Calculated properties

| formula | symmetry | method | width of hyperbolic range [eV] | mean interband ε2 from 800 to 2500 nm |
|---|---|---|---|---|
| Sr2Ru2Rh3B4 | Fmmm | r²SCAN | 0.00 | 25 |
| tetragonal Hf1 Zr8 | I4/mmm | r²SCAN | 0.00 | 29 |
| tetragonal Hf2 Ir1 Zr1 | P4/mmm | r²SCAN | 0.00 | 42 |
| WNi4Ru | Cmmm | r²SCAN | 0.00 | 66 |
| tetragonal ordered Mg₀.₅Zn₂.₅Ni₂ | P4/mmm | r²SCAN | 0.00 | 38 |
| tetragonal Au1 Ir1 Sc2 | P4/mmm | r²SCAN | 0.00 | 21 |
| tetragonal As1 Cu2 S4 Zn1 | I4̄2m | r²SCAN | 0.12 | 4.4 |
| tetragonal Al1 Ni5 Si1 | P4/mmm | r²SCAN | 0.00 | 46 |